Ti3VCrN5 (R3m) was studied in HSEsol, where its total magnetic moment per atom equals 0.38 μB/atom.